First-principles data

Within r2SCAN+U, BaLaCoO4 (space group P212121) is found to have a formation energy of -2.69 eV/atom.